DFT results

r²SCAN predicts that rhombohedral ZrSi₅C₆ in R3 has a CBM effective mass of 0.47 m_0. r²SCAN predicts that orthorhombic CdSb₂ in Pna2₁ has a CBM effective mass of 0.13 m_0.